Simulation summary

Janus SSeSn in P3m1, No. 156 by PBE+D3(BJ) => density 5.316 g/cc, average distance from each atom to its closest neighbor 2.640 Å, lattice constant a 3.748 Å, c lattice constant 5.897 Å, average distance from the Sn site to its 6 nearest neighbors 2.654 Å
ordered NbSe₁.₂₅Te₀.₇₅ in P3m1, No. 156 by PBE+D3(BJ) => density 6.995 g/cc, average distance from each atom to its closest neighbor 2.639 Å, lattice constant a 3.496 Å, c lattice constant 25.78 Å, average distance from the Nb site to its 6 nearest neighbors 2.665 Å
CsCl-type caesium iodide by PBEsol => density 4.715 g/cc, average distance from each atom to its closest neighbor 3.902 Å, lattice constant a 4.506 Å, average distance from the Cs site to its 8 nearest neighbors 3.902 Å; vs expt.: density 4.525 g/cm³ (CsCl structure), a = 4.567 Å (CsCl type, powder, 300 K, X-ray diffraction)
Ag₃Sn₄ in Amm2, No. 38 by r2SCAN => density 8.244 g/cc, average distance from each atom to its closest neighbor 2.973 Å, lattice constant a 3.209 Å, lattice constant b 4.554 Å, c lattice constant 22.01 Å, average first-shell bond length around the Sn site 3.213 Å
ScV2N2Cl in P-6m2 by PBE => density 4.648 g/cc, average distance from each atom to its closest neighbor 2.088 Å, lattice constant a 3.074 Å, c lattice constant 9.183 Å, average distance from the Cl site to its 2 nearest neighbors 2.238 Å
BeHgS₂ in P6̄m2, No. 187 by rVV10 => density 5.597 g/cc, average distance from each atom to its closest neighbor 2.208 Å, lattice constant a 3.733 Å, c lattice constant 13.46 Å, average distance from the Hg site to its 3 nearest neighbors 2.684 Å
AlInN₄Sc₂ in P4̄m2, No. 115 by r2SCAN => density 4.367 g/cc, average distance from each atom to its closest neighbor 2.046 Å, lattice constant a 3.403 Å, c lattice constant 9.446 Å, average distance from the Sc site to its 4 nearest neighbors 2.094 Å
alpha-SnO in P4/nmm, started as P4/nmm by r2SCAN+rVV10 => density 6.515 g/cc, average distance from each atom to its closest neighbor 2.221 Å, lattice constant a 3.800 Å, c lattice constant 4.755 Å, shortest Sn–X distance (X any atom) 2.221 Å; vs expt.: density 6.25 g/cm³ (tetragonal, PbO (red) type), a = 3.799, c = 4.841 Å (tetragonal, PbO type, X-ray powder diffraction)
BrCrMgP in Pmm2, No. 25 by PBEsol => density 3.198 g/cc, average distance from each atom to its closest neighbor 2.440 Å, lattice constant a 3.785 Å, lattice constant b 4.397 Å, c lattice constant 5.840 Å, average distance from the Cr site to its 4 nearest neighbors 2.492 Å
CsCuNa₂Se₂ in P4mm, No. 99 by PBEsol => density 3.651 g/cc, average distance from each atom to its closest neighbor 2.681 Å, lattice constant a 5.036 Å, c lattice constant 7.181 Å, average first-shell bond length around the Se site 2.675 Å
ordered Hf₀.₅Ti₀.₅N in P4/mmm, No. 123 by PBEsol => density 10.11 g/cc, average distance from each atom to its closest neighbor 2.181 Å, lattice constant a 3.096 Å, c lattice constant 4.361 Å, average distance from the Ti site to its 6 nearest neighbors 2.186 Å
2H-silver gallate in P6₃/mmc, No. 194 by PBE => density 6.972 g/cc, average distance from each atom to its closest neighbor 2.047 Å, lattice constant a 3.034 Å, c lattice constant 12.52 Å, average distance from the Ga site to its 6 nearest neighbors 2.023 Å